{"compound": "rhombohedral AuCrSeS", "space_group": "R3m", "method": "r2SCAN+rVV10", "net magnetic moment [μB per atom]": 0.0}
{"compound": "hexagonal BaSi5", "space_group": "P6/mmm", "method": "DFT (PBEsol)", "net magnetic moment [μB per atom]": 0.0}
{"compound": "rhombohedral MoTc2C", "space_group": "R-3m", "method": "DFT (r2SCAN)", "net magnetic moment [μB per atom]": 0.0}
{"compound": "tetragonal KAu2Si2", "space_group": "I4/mmm", "method": "DFT (PBEsol)", "net magnetic moment [μB per atom]": 0.0}
{"compound": "K2TeS2", "space_group": "Cmc21", "method": "DFT (r2SCAN)", "net magnetic moment [μB per atom]": 0.0}
{"compound": "tetragonal CaTi2N2", "space_group": "I4/mmm", "method": "DFT (r2SCAN)", "net magnetic moment [μB per atom]": 0.0}
{"compound": "ScZrPS", "space_group": "P4/mmm", "method": "DFT (r2SCAN)", "net magnetic moment [μB per atom]": 0.0}
{"compound": "rhombohedral calcium nitride chloride (Ca2NCl)", "space_group": "R-3m", "method": "DFT (r2SCAN)", "net magnetic moment [μB per atom]": 0.0}
{"compound": "cubic VPtAl", "space_group": "F-43m", "method": "DFT (PBEsol)", "net magnetic moment [μB per atom]": 0.0}
{"compound": "hexagonal TiFeGe", "space_group": "P-62m", "method": "DFT (r2SCAN)", "net magnetic moment [μB per atom]": 0.0}
{"compound": "scheelite-type lead(II) tungstate", "space_group": "I41/a", "method": "hybrid DFT (HSE06)", "net magnetic moment [μB per atom]": 0.0}
{"compound": "trigonal KSnSiH", "space_group": "P3m1", "method": "DFT (r2SCAN)", "net magnetic moment [μB per atom]": 0.0}
{"compound": "triclinic CsSi4(SeH)3Se7", "space_group": "P-1", "method": "r2SCAN+rVV10", "net magnetic moment [μB per atom]": 0.0}
{"compound": "Na4MgCr3O12", "space_group": "Cc", "method": "DFT (r2SCAN)", "net magnetic moment [μB per atom]": 0.0}
{"compound": "rhombohedral Sn2AsSe", "space_group": "R-3m", "method": "DFT (r2SCAN)", "net magnetic moment [μB per atom]": 0.0}
{"compound": "cubic LiPaRh2", "space_group": "Fm-3m", "method": "DFT (r2SCAN)", "net magnetic moment [μB per atom]": 0.0}
{"compound": "tetragonal NaCa3Cd4", "space_group": "P4/mmm", "method": "DFT (r2SCAN)", "net magnetic moment [μB per atom]": 0.0}
{"compound": "monoclinic TiNbSbO6", "space_group": "Cc", "method": "DFT (r2SCAN)", "net magnetic moment [μB per atom]": 0.0}
{"compound": "cubic Ag3CuCl4", "space_group": "P-43m", "method": "DFT (r2SCAN)", "net magnetic moment [μB per atom]": 0.0}
{"compound": "tetragonal Nb2BeB2", "space_group": "P4/mbm", "method": "DFT (r2SCAN)", "net magnetic moment [μB per atom]": 0.0}
{"compound": "TlSbSe2", "space_group": "R-3m", "method": "DFT (r2SCAN)", "net magnetic moment [μB per atom]": 0.0}
{"compound": "cubic Sr4Ga3Al3O13", "space_group": "P-43n", "method": "DFT (r2SCAN)", "net magnetic moment [μB per atom]": 0.0}
{"compound": "perovskite potassium magnesium trifluoride", "method": "rev-vdW-DF2", "net magnetic moment [μB per atom]": 0.0}
{"compound": "orthorhombic PdSiTe", "space_group": "Pca21", "method": "r2SCAN+rVV10", "net magnetic moment [μB per atom]": 0.0}